Computed values

r²SCAN gives Mn24Co5 [C2] an energy released on N₂ uptake of 3.10 eV per molecule and a gravimetric N₂ uptake in the first step of 3.0 %.